- Ca$_{2}$Cu$_{3}$Ga in P6$_{3}$/mmc, #194, neutral vacancy on the Ga sublattice, 36-site supercell: r2SCAN meta-GGA mean radial displacement of the defect's first coordination shell (positive outward) 0.069 Å, displacement d$_{max}$ of the most displaced host atom 0.088 Å
- MgZrSb in P4/nmm, #129, (100) face, t$_{film}$ = 10.8 Å: r²SCAN+rVV10 density of states N(E) averaged over approximately E$_{F}$ ± 0.2 eV 0.446 states/eV per atom
- BaCu$_{2}$Si in P6$_{3}$/mmc, #194: r²SCAN+SOC density of states N(E) averaged over approximately E$_{F}$ ± 0.2 eV 0.364 states/eV per atom
- Nb$_{2}$Co$_{7}$, (001) film, ~12 Å thick: HSE12s (remark: doubtful) work function 4.57 eV
- scandium tantalate in P2$_{1}$, #4, (001) face, t$_{film}$ = 15.4 Å: DFT (PBEsol) conduction band minimum below the vacuum level 1.26 eV
- Sr2Pd4PAs3 in P-4m2, neutral Pd-on-As antisite (4-fold site), 40-atom cell, from the pure elements: MS-B86bl (remark: doubtful: it includes the strain energy of another functional's geometry) formation enthalpy 1.24 eV
- calcium metavanadate in C2/m, #12: HSE06 hybrid DFT calculated width of the largest electronic gap close to E$_{F}$ 4.430 eV, calculated gap between the highest occupied and lowest unoccupied levels 4.430 eV
- HfSn$_{2}$SiO$_{8}$ in Immm, #71, neutral vacancy on the O sublattice (next to 1 Si), 24-site supercell: HSE06 hybrid DFT displacement d$_{max}$ of the most displaced host atom 0.735 Å
- Fe$_{5}$Ni$_{3}$B$_{4}$ in Amm2, #38, neutral vacancy on the Fe sublattice (site 4 of 4), supercell size: 36 atoms, reference: pure elements: r2SCAN meta-GGA formation enthalpy 1.70 eV
- Sc$_{5}$Au$_{4}$In in P4/mmm, #123, (110) face, t$_{film}$ = 9.5 Å: HSE06 hybrid DFT calculated band gap 0.00 eV
- CaHf$_{4}$Zn$_{5}$ in P4/mmm, #123, (101) face, t$_{film}$ = 13.0 Å: DFT (PBEsol) calculated band gap 0.00 eV
- In2Al2AsSb3 in P3m1, (11-20) surface, 6.6 Å film: EV93 conduction band minimum below the vacuum level 3.97 eV
- Hf$_{4}$Se in I-42d, #122: HSE06 hybrid DFT density of states N(E) averaged over approximately E$_{F}$ ± 0.2 eV 0.179 states/eV per atom
- Ca$_{2}$Pt$_{7}$GaSi$_{3}$ in I-4m2, #119: SCAN+rVV10 density of states N(E) averaged over approximately E$_{F}$ ± 0.4 eV 0.262 states/eV per atom
- Ba$_{2}$VSe$_{3}$S in P2$_{1}$, #4: DFT (PBEsol) total magnetic moment per atom 0.14 μB/atom
- NiCo2Ge2 in P-6m2: HSE06 hybrid DFT (remark: not the ground state) density of states N(E) averaged over approximately E$_{F}$ ± 0.2 eV 0.257 states/eV per atom, spin polarisation of the electronic states near the Fermi level -5.87 %, maximum site-projected spin moment 1.696 μ_B
- In$_{3}$Al$_{2}$N$_{2}$P$_{3}$ in Imm2, #44, (100) face, t$_{film}$ = 3.8 Å: r²SCAN+D3(BJ) conduction band minimum below the vacuum level 4.10 eV
- Sc$_{2}$Ni$_{3}$Sn$_{2}$ in R3m, #160, neutral vacancy on the Ni sublattice (8-fold site), 28-site supercell: GAM density of states N(E) averaged over approximately E$_{F}$ ± 0.4 eV 0.698 states/eV per atom
- Mg2Ni3As in P63/mmc, (10-10) surface, 8.6 Å film: DFT (PBEsol) work function 4.07 eV
- Pt$_{2}$Cu$_{5}$ in C2/c, #15, (001) face, t$_{film}$ = 17.0 Å: r2SCAN meta-GGA average distance from each atom to its closest neighbor 2.532 Å, film thickness measured between the outermost atomic centers 16.26 Å, minimum interatomic distance 2.488 Å
- LaMoO$_{4}$ in I4$_{1}$/amd, #141: HISS maximum site-projected spin moment 0.547 μ_B
- Ba$_{2}$SrCaP$_{2}$O in Immm, #71: r2SCAN meta-GGA calculated band gap 0.76 eV
- K$_{2}$MgGeS$_{4}$ in C2, #5: r2SCAN meta-GGA ΔE$_{f}$ -1.24 eV/atom
- HfZrCGe in P-6m2, Nb substituting for Zr, 1 in 8: r2SCAN meta-GGA density of states N(E) averaged over approximately E$_{F}$ ± 0.4 eV 0.365 states/eV per atom